Q: What does HSE06 hybrid DFT give for the (010) surface of IrPTe (space group Pca21) (12.1 Å film)?
A: The CBM depth below vacuum is 4.13 eV.